DFT results

According to HSE06 hybrid DFT, a (001) slab of ScSbO₄ (No. 14) (10.5 Å film) has a surface energy per unit area of 1.45 J/m².
At the HSE06 hybrid DFT level, a Hf-on-vanadium substitution (Hf_V) in VMo₇ (No. 166) (1 in 4) (remark: doubtful: it includes the strain energy of another functional's geometry) shows a ΔE_sub of 0.45 eV.
According to HSEsol, neutral interstitial Ge (Geᵢ) in CaCoNiGe₂ (No. 119) (25-atom cell) has a D(E) averaged from about 0.4 eV below to about 0.4 eV above E_F of 0.280 states/eV per atom, a spin polarization near the Fermi level of 13.33 %, a M_tot per cell of 7.126 μ_B and a maximum spin magnetic moment on a single atom of 1.627 μ_B.
According to DFT (PBEsol), YNi₄Si (No. 65) has an average volume per atom of 13.1 A^3/atom.
According to r2SCAN meta-GGA, neutral Te on the Pt site (TePt) in a sheet of PtTeCl₂ (32-atom cell) has an E_vac − E_VBM of 6.94 eV.
At the HSE06 hybrid DFT level, a Ge-on-P substitution (GeP) (site 4 of 6) in AlB₂P₃ (No. 156) (1 in 18) shows a theoretical highest occupied to lowest unoccupied eigenvalue gap of 0.000 eV.
At the HSE06 hybrid DFT level, HgZn₂S₂Se (No. 160) shows a theoretical E_g of 1.02 eV.
At the r2SCAN meta-GGA level, a (101) slab of Y₄ZnAl (No. 123) (10.1 Å film) shows an avg. NN distance r_NN of 3.059 angstrom, a film thickness (nucleus to nucleus) of 9.080 angstrom and a minimum distance between any two atoms of 2.994 angstrom.
According to HISS, Ti₃Cu₄Si₂ (No. 189) has a theoretical E_g of 0.00 eV.
According to vdW-DF-cx, the (100) surface of LaIrPtSi2 (P4/nmm) (8.4 Å film) has a vacuum work function of 4.00 eV.
According to optB86b-vdW, IrNi₂ (No. 139) (remark: doubtful: it includes the strain energy of another functional's geometry) has a formation energy per atom of 0.06 eV/atom.
At the r2SCAN meta-GGA level, NaReF₆ (No. 225) shows a D(E) averaged from about 0.4 eV below to about 0.4 eV above E_F of 0.516 states/eV per atom, a spin polarization near the Fermi level of 100 % and a maximum spin magnetic moment on a single atom of 1.149 μ_B.
At the HSE06 hybrid DFT level, a (101) surface slab of Sc₃PdGa₂ (about 9 Å thick ({310} on the underlying cubic axes), with Al for the outermost Ga) shows a theoretical E_g of 0.00 eV.
At the optB88-vdW level, a (100) slab of silver aluminium sulfide (No. 33) (16.4 Å film) shows an E_vac − E_VBM of 6.05 eV.
According to r2SCAN+D3(BJ), VSe₅ (No. 63) (remark: doubtful: the k-mesh, or the interpolation on it, may be too coarse) has a D(E) averaged from about 0.4 eV below to about 0.4 eV above E_F of 0.158 states/eV per atom.
According to r2SCAN+D3(BJ), Sr₄Al₂Ge₂AsP (No. 6) (remark: doubtful: it includes the strain energy of another functional's geometry) has an enthalpy of mixing ΔH_mix from the P21/m end members Sr₂AlGeP and Sr₂AlGeAs of 0.492 meV atom⁻¹.
At the HSE06 hybrid DFT level, a S-on-Se substitution (SSe) (site 3 of 3) in La₆GeSe₅ (No. 12) (1 in 15) shows a D(E) averaged from about 0.4 eV below to about 0.4 eV above E_F of 0.386 states/eV per atom.
According to PET-OMat-S (machine-learned potential), Nb substituting for Sc in Sc2Mn2CSi2 (I4/mmm) (1 in 10) has a ΔE_sub of 0.51 eV.
At the r2SCAN meta-GGA level, an ultrathin sheet of Mo₂STe₃ (remark: doubtful) shows an E_vac − E_VBM of 5.40 eV.
At the r2SCAN meta-GGA level, a Li-on-Cu substitution (LiCu) in stannite-type Cu₂HgSnTe₄ (10% Li) shows a cell parameter a of 6.277 angstrom, a cell length c of 12.41 angstrom, a ⟨d⟩ from the doped site to its 4 NNs of 2.728 angstrom and a relative change in volume per atom of 0.935 %.
According to DFT (PBEsol), TaW5 (C2/m) has a compression modulus of 304 GPa.
According to BEEF-vdW, BaCaZn (No. 129) has a D(E) averaged from about 0.2 eV below to about 0.2 eV above E_F of 0.957 states/eV per atom.
At the r2SCAN+rVV10 level, a (10-11) slab of mu-phase Ta₆Ni₇ (4.1 Å film) shows a D(E) averaged from about 0.2 eV below to about 0.2 eV above E_F of 1.117 states/eV per atom.
At the MS0 level, a (010) slab of Ga₃AlN₂As₂ (No. 8) (8.9 Å film) shows an E_vac − E_CBM of 4.27 eV.